First-principles data

crystal, space group, system, method, work function Φ [eV]
Mg2Ni3Cu, R-3m, "(02-21) surface, no spin", r²SCAN, 4.17
Mo3S3Br, R-3, (10-11) surface, r²SCAN, 5.19
Ba3SiO4(301), I4/mcm, -, r²SCAN, 2.20
TaAu2(001), I4/mmm, -, r²SCAN, 4.40
LuNi3B2(101), Cmmm, without spin polarization, r²SCAN, 4.15
NbFeSi2(110), Pbam, -, r²SCAN, 4.18
Sc2CuSi2(310), P4/mbm, -, r²SCAN, 3.81
MgFe2Ir4Be(114), I41/amd, -, r²SCAN, 4.42
Pb4Zr9N6, R-3m, (0001) surface, r²SCAN, 4.66
Y2RhSe(10-14), R-3m, -, r²SCAN, 3.38
BiNb2S4(0001), R-3m, -, r2SCAN+rVV10, 6.01
Hf3Zr4TaC4N4(0001), P63/mmc, -, r²SCAN, 4.16
HfGeSi(131), Cmcm, -, r²SCAN, 4.41
CaCo2Pt2, I4/mmm, (112) surface, r²SCAN, 4.18
IrGe2(331), Fm-3m, -, r²SCAN, 4.73
CrZr2VN4(10-10), P63/mmc, -, r²SCAN, 2.91
Sr2Th3Ge3C, P63/mcm, (10-12) surface, r²SCAN, 2.98
SbTe5(111), P2/m, -, r2SCAN+rVV10, 4.64
Ga2ZrTe4, R3m, (0001) surface, r2SCAN+rVV10, 3.69
CaAl3, Cmcm, (132) surface, r²SCAN, 3.54
KTiW3Si8N16, Amm2, (100) surface, r²SCAN, 0.89
RuIr3O8(013), Immm, -, r²SCAN, 5.69
TiVB3, Cmcm, (010) surface, r²SCAN, 3.96
Ti5V4C6(101), C2/m, -, r²SCAN, 3.78
V2CuGa4, P4/mbm, (201) surface, r²SCAN, 4.27
Ni3PtN(310), Pm-3m, without spin polarization, GGA-PBEsol, 5.06
TiIrSi, F-43m, (110) surface, r²SCAN, 3.99
Zr5Pd5Cu2Au8, P2/c, (001) surface, r²SCAN, 4.62
Nb2O3, R-3c, (10-11) surface, r²SCAN, 3.34
BaSrIr(0001), R-3m, -, r2SCAN+rVV10, 2.24
Ca3NTe, Pm-3m, (100) surface, r²SCAN, 2.52
RhAl (rhodium aluminide), P213, (210) slab, r²SCAN, 4.68